| Compound | Case | Functional | Remark | Result |
|---|---|---|---|---|
| near-interfacial V_O in an amorphous HfO2/InGa3Zn2O8 bilayer, both layers amorphous | depth in a-InGa3Zn2O8 = 0.7 Å, relative to interface 1 | TASK | one site in one model; a metastable level in HSE06; the glass itself may hold the carrier; includes a wider rearrangement of the stack; the same calculation in HSE06 missed its lab check | transition level above valence band of amorphous InGa3Zn2O8 (+1/0) 1.78 eV |
| Ce-doped polar orthorhombic HfO2 (Pca2₁) with Ce on 6.25% of cation sites | (001)-oriented film at 0% biaxial strain, single Hf30Ce2O64 special quasirandom structure, lowest unconstrained polarization-switching path found for 32 formula units | DFT-PBEsol | not checked against measurements | switching barrier 35.4 meV per formula unit |
| CH3CHNHCH3 adsorbed on Ni/Si-terminated NiSi(111) | - | rev-vdW-DF2 | - | shortest bond from adsorbate C to surface Si 1.96 Å; shortest bond from adsorbate N to surface Si 2.06 Å; C-C bond length within the adsorbate 1.52 Å; longest C-N bond length within the adsorbate 1.51 Å |
| amorphous HfO2 with 6.7 OH/nm² | tricarbonyl(trimethylenemethane)ruthenium adsorbed on a full inhibitor layer of butylphosphonic acid (bound by BuPO3H2 + OH* → PC4H10O3* + H2O; 3.3 per nm²), 1.19 nm² periodic slab model | transition-state theory on optB88-vdW//r2SCAN+rVV10 | not checked against measurements; one patch of a glass that a learned potential made; with estimated vibrations | Arrhenius activation energy of molecular desorption (250 °C) 0.65 eV; log10 of the rate constant of molecular desorption in s⁻¹ (150 °C) 9.7; log10 of the rate constant of molecular desorption in s⁻¹ (250 °C) 11.3; log10 of the rate constant of molecular desorption in s⁻¹ (350 °C) 12.3 |